Computed values

With r2SCAN + a Boltzmann size-effect model, we obtain for lutetium monosilicide (Cmcm) ((011) single crystal, in-plane transport perpendicular to [100], fully diffuse surface scattering (p = 0)) (remark: not checked against measurements; its bulk resistivity comes from a calculation that missed its lab check) a thin-film resistivity at 295 K (5 nm thick) of 75.0 μΩ cm, a thin-film resistivity at 295 K (10 nm thick) of 51.2 μΩ cm and a thin-film resistivity at 295 K (20 nm thick) of 39.3 μΩ cm.
Calculations on CaCu5-type Cu5La (P6/mmm) (J ∥ [0001] on (11-20), single crystal, Fuchs-Sondheimer-type diffuse surfaces with p = 0) with r2SCAN + a Boltzmann size-effect model (remark: not checked against measurements; its bulk resistivity comes from a calculation that missed its lab check; the phonons aren't converged) yield a thin-film resistivity at 295 K (5 nm thick) of 18.8 μΩ cm, a thin-film resistivity at 295 K (10 nm thick) of 16.6 μΩ cm and a thin-film resistivity at 295 K (20 nm thick) of 15.6 μΩ cm.
With r2SCAN + a Boltzmann size-effect model, we obtain for RhMg2 (I4/mmm) (no grain boundaries, completely diffuse surface scattering, orientation average) (remark: not checked against measurements; its bulk resistivity comes from a calculation that missed its lab check) a thin-film resistivity at 295 K (5 nm thick) of 18.0 μΩ cm, a thin-film resistivity at 295 K (10 nm thick) of 12.4 μΩ cm, a thin-film resistivity at 295 K (20 nm thick) of 9.36 μΩ cm and a thin-film resistivity at 295 K (50 nm thick) of 7.36 μΩ cm.
Calculations on AlTiCu2 (Fm-3m) (J ∥ [110] on (001), single crystal, Fuchs-Sondheimer-type diffuse surfaces with p = 0) with r2SCAN + a Boltzmann size-effect model (remark: not checked against measurements; its bulk resistivity comes from a calculation that missed its lab check) yield a thin-film resistivity at 295 K (5 nm thick) of 23.6 μΩ cm, a thin-film resistivity at 295 K (10 nm thick) of 19.7 μΩ cm and a thin-film resistivity at 295 K (20 nm thick) of 17.6 μΩ cm.
With PBEsol + a Boltzmann size-effect model, we obtain for NbRh (Pmma) ((100) top surface, current in that plane and perpendicular to [010], single crystal with fully diffuse surfaces) (remark: not checked against measurements; its bulk resistivity comes from a calculation that missed its lab check; the lattice has imaginary phonons at 295 K in one or more functionals) a thin-film resistivity at 295 K (5 nm thick) of 31.2 μΩ cm, a thin-film resistivity at 295 K (10 nm thick) of 28.2 μΩ cm and a thin-film resistivity at 295 K (20 nm thick) of 26.8 μΩ cm.
With r2SCAN + a Boltzmann size-effect model, we obtain for Re2C (P63/mmc) ((11-20) single crystal, in-plane transport perpendicular to [1-100], fully diffuse surface scattering (p = 0)) (remark: not checked against measurements; its bulk resistivity comes from a calculation that missed its lab check) a thin-film resistivity at 295 K (5 nm thick) of 7.10 μΩ cm, a thin-film resistivity at 295 K (10 nm thick) of 5.78 μΩ cm and a thin-film resistivity at 295 K (20 nm thick) of 5.06 μΩ cm.
Calculations on BeCu (Pm-3m) (no grain boundaries, completely diffuse surface scattering, orientation average) with RPBE + a Boltzmann size-effect model (remark: not checked against measurements; its bulk resistivity comes from a calculation that missed its lab check) yield a thin-film resistivity at 295 K (5 nm thick) of 10.5 μΩ cm, a thin-film resistivity at 295 K (10 nm thick) of 7.57 μΩ cm, a thin-film resistivity at 295 K (20 nm thick) of 5.96 μΩ cm and a thin-film resistivity at 295 K (50 nm thick) of 4.98 μΩ cm.
Calculations on Cu4MgY (F-43m) (J ∥ [110] on (001), single crystal, Fuchs-Sondheimer-type diffuse surfaces with p = 0) with r2SCAN + a Boltzmann size-effect model (remark: not checked against measurements; its bulk resistivity comes from a calculation that missed its lab check) yield a thin-film resistivity at 295 K (5 nm thick) of 21.0 μΩ cm, a thin-film resistivity at 295 K (10 nm thick) of 17.7 μΩ cm and a thin-film resistivity at 295 K (20 nm thick) of 15.6 μΩ cm.